Calculated properties

compound & system & functional & remark & result \\
\hline
β-Si3N4(0001) with 6.0 NH2 and 6.0 NH per nm², then modified (NH2 replaced by F: 0.7 per nm²) & recoil ejection of SiF from the surface, 1.50 nm² cell, 0 K, initial velocity along the outward normal given to the whole SiF unit, which is anchored by 3 Si-N bonds and whose Si sits 2.32 Å below the top atom & PBEsol on r2SCAN geometries & not checked against measurements & frozen-atom removal energy (to take neutral SiF far away with every atom frozen) 13.34 eV \\
clean Si(100)-p(2×2) buckled-dimer surface after addition of 6.8 HBr per nm² & recoil ejection of Br from the surface, momentum imparted along the outward normal to the topmost atom, Br, held to the surface by 1 Br-Si bond, 1.18 nm² surface cell at 0 K & PBEsol on r2SCAN geometries & the same calculation in r2SCAN missed its lab check on differences between elements' cohesive energies & frozen-atom removal energy (to take neutral Br far away with every atom frozen) 4.06 eV \\
initially bare amorphous HfO$_2$ surface modified by 0.8 added HCl per nm² & recoil ejection of Cl from the surface, momentum imparted along the outward normal to the topmost atom, Cl, held to the surface by 1 Cl-Hf bond, 1.19 nm² surface cell at 0 K & PBEsol on r2SCAN geometries & not checked against measurements; a learned potential made the glass & frozen-atom removal energy (to take neutral Cl far away with every atom frozen) 5.64 eV \\
pristine Cu(111) after an uptake of 4.6 N atoms nm⁻² & recoil ejection of CuN from the surface, outward-normal kick to the whole CuN group incl. shared ligands, 8 Cu-Cu, 1 Cu-N and 3 N-Cu bonds to the surface, Cu 0.27 Å below the highest atom, 0.66 nm² cell, 0 K & PBEsol on r2SCAN geometries & the same calculation in r2SCAN missed its lab check on differences between elements' cohesive energies & frozen-atom removal energy (to take neutral CuN far away with every atom frozen) 7.62 eV \\
α-quartz SiO2(0001) with 9.7 geminal silanols per nm², then modified (OH replaced by Cl: 0.7 per nm²) & recoil ejection of SiCl(OH) from the surface, kick along the outward normal to the group SiCl(OH) as a whole, which has 2 Si-O bonds to the surface and whose Si lies 1.60 Å below the highest atom, 1.44 nm² cell at 0 K & PBEsol on r2SCAN geometries & not checked against measurements & frozen-atom removal energy (to take neutral SiCl(OH) far away with every atom frozen) 11.06 eV \\
reconstructed amorphous InGaZnO$_4$ with OH, then OH replaced by F at 3.4 per nm² & recoil ejection of InF from the surface, kick along the outward surface normal applied to InF as a unit, 4 In-O and 1 In-F surface bonds, In 1.99 Å beneath the topmost atom, 1.16 nm² supercell, T = 0 K & DFT (r2SCAN) & not checked against measurements; a learned potential made the glass & frozen-atom removal energy (to take neutral InF far away with every atom frozen) 8.19 eV \\
monolayer of MoS2, then modified (S replaced by F: 2.9 per nm²) & recoil ejection of MoF from the surface, kick along the outward normal to the group MoF as a whole with ligands that it shared with its neighbours, which has 3 Mo-S, 2 Mo-F and 1 F-Mo bonds to the surface and whose Mo lies 1.51 Å below the highest atom, 1.40 nm² cell at 0 K & HSE06 on r2SCAN geometries & not checked against measurements & frozen-atom removal energy (to take neutral MoF far away with every atom frozen) 7.78 eV \\
H-terminated Ge(111) (one H per surface Ge atom) & recoil ejection of Ge from the surface, outward normal recoil of Ge (4 Ge-Ge surface bonds, depth 2.34 Å below the top atom), cell area 1.25 nm², 0 K & r2SCAN+rVV10 on r2SCAN geometries & the same calculation in r2SCAN missed its lab check on differences between elements' cohesive energies & frozen-atom removal energy (to take neutral Ge far away with every atom frozen) 7.90 eV \\
hydroxylated α-Al2O3(0001), with 15.3 bridging OH per nm², then modified (OH replaced by Br: 0.7 per nm²) & recoil ejection of Br from the surface, momentum imparted along the outward normal to the topmost atom, Br, held to the surface by 1 Br-Al bond, 1.37 nm² surface cell at 0 K & r2SCAN+rVV10 on r2SCAN geometries & not checked against measurements & frozen-atom removal energy (to take neutral Br far away with every atom frozen) 4.99 eV \\
Si0.5Ge0.5(100)-(2×1), with one H on each dimer atom, then modified (added O: 13.1 per nm²) & recoil ejection of H from the surface, kick along the outward normal to the H atom, which has 1 H-O bond to the surface and is outermost, 1.22 nm² cell at 0 K & HSE06 on r2SCAN geometries & not checked against measurements & frozen-atom removal energy (to take neutral H far away with every atom frozen) 5.39 eV \\
pristine Al(110) after an uptake of 8.9 O atoms nm⁻² & recoil ejection of Al from the surface, Al launched straight out along the surface normal, 2×Al-Al + 4×Al-O bonds, 0.49 Å under the highest atom, A = 0.90 nm², T = 0 K & PBEsol on r2SCAN geometries & the same calculation in r2SCAN missed its lab check on differences between elements' cohesive energies & frozen-atom removal energy (to take neutral Al far away with every atom frozen) 12.85 eV \\
fluorinated monoclinic ZrO2(-111), with 18.0 F per nm² & recoil ejection of O from the surface, kick 25° from the outward normal at a random open azimuth to the O atom, which has 3 O-Zr bonds to the surface and lies 1.89 Å below the highest atom, 1.33 nm² cell at 0 K & r2SCAN+rVV10 on r2SCAN geometries & not checked against measurements & frozen-atom removal energy (to take neutral O far away with every atom frozen) 9.62 eV \\